With r²SCAN, we obtain for a neutral N interstitial in V2AlC MAX phase in P63/mmc (32-atom cell, from the pure elements) (remark: doubtful: two programs disagree under PBEsol) an E_form of -0.67 eV.
Calculations on the point defect O_i⁰ in CaMo2O4 in Cmcm, No. 63 (42-atom cell, from the pure elements) with HSE (remark: doubtful: it includes the strain energy of another functional's geometry) yield an E_form of -0.75 eV.